Sc7ZrNiCuGe6 (space group P-1) was studied in r2SCAN, where its shear modulus equals 59 GPa and its Young's modulus equals 149 GPa.
The (001) surface of Ag2MgGeS4 (space group I-4) was studied in r2SCAN, where its surface energy equals 0.6 J/m².
Within r2SCAN, Ba3SiTe5 (space group I4/mcm) is found to have a net magnetic moment of 0.0 μB per atom.
Within band alignment in G0W0 (on r²SCAN's bands), the GaInSeS2(0001) surface (space group P-3m1) (remark: about 1.8 eV more on a face of like energy) is found to have an ionisation energy by G0W0 at the most stable face of 6.31 eV and an electron affinity by G0W0 of 4.07 eV.
Cu3Pt3Ru4Ir2O24 (space group Immm) was studied in r2SCAN (remark: the magnetic order is undecided), where its net magnetic moment equals 0.0 μB per atom.
Within r²SCAN+D4, pyrite-type CuTe2 is found to have a volume of 24 Å³ per atom.
the Ni4GeSi(011) surface (space group Pmn21) (spin polarisation off) was studied in r2SCAN, where its surface energy equals 1.8 J/m².
Ca9Sb2(BO3)3As (space group P63/mmc) was studied in r2SCAN, where its net magnetic moment equals 0.0 μB per atom.
Within HSEsol, Li4Ca2MgSi2N6 (space group C2/m) is found to have a theoretical band gap of 4.5 eV.
Within r2SCAN, Na4SiO4 (space group P-421c) is found to have a hole self-trapping energy of 0.91 eV and a depth of the self-trapped hole's level of 2.31 eV.
Ti5PtB8 (space group Pmmm) was studied in r2SCAN, where its theoretical band gap equals 0.0 eV.
Within r2SCAN, Zr4Si4As2SeS (space group P4mm) is found to have a formation energy of -1.0 eV per atom.
TlNb4Hf4Si8Sb4Te4 (space group Cmmm) was studied in r2SCAN, where its volume equals 22 Å³ per atom.
Within PBEsol, Zr3HfC4 (space group Pm-3m) is found to have a density of 8.24 g/cm³, an energy above competing phases of 3 meV/atom and a states at Fermi level of 0.15 per eV per atom.
Al3CuPN5 (space group C2221) was studied in r2SCAN, where its theoretical band gap equals 2.0 eV.
Within the study of a defect in HSE06 (with r²SCAN's lattice and size correction), an interstitial hydrogen atom in 3C-SiC (space group F-43m) is found to have a defect's donor level by HSE06, below the conduction-band bottom of 0.46 eV, a defect's acceptor level by HSE06, above the valence-band top of 1.77 eV, a defect's deepest level by HSE06, from the nearer band edge of 0.46 eV and a formation energy of interstitial H⁺ at the valence-band top, from H2 gas, by HSE06 of 1.29 eV.